First-principles data

amorphous HfO2 with 6.7 OH per nm², reaction O-H* + HfCl4 → O-HfCl3* + HCl at a full inhibitor layer of 1,3-dimethylimidazol-2-ylidene (bound by IMe + H* → C5H9N2*; 0.8 per nm²), 1.19 nm² cell, gas at 10 Pa by transition-state theory on optB88-vdW//r2SCAN+rVV10 (remark: not checked against measurements; from a constrained structure, not a true saddle; one patch of a glass that a learned potential made; the products lie above the transition state; with estimated vibrations) -> Arrhenius activation energy at 250 °C, relative to the adsorbed state 1.38 eV, decadic logarithm of the rate coefficient in s⁻¹ for reaction out of the adsorbed state at 250 °C -0.2, log10 of the reaction probability at 250 °C 0.0